DFT results

Compound & Space group & Case & Functional & Result \\
\hline
rhombohedral Tl$_2$ZrBr$_6$ & R-3, rhombohedral & two-dimensional crystal, 2 layers thick & HSE06 hybrid DFT & calculated E$_g$^dir 3.732 eV \\
MgCN2 & R-3m & Rh substituting for Mg, 1 in 16 & r2SCAN meta-GGA & calculated widest DOS gap near the Fermi level E$_F$ 1.623 eV; calculated highest occupied to lowest unoccupied eigenvalue gap 0.000 eV \\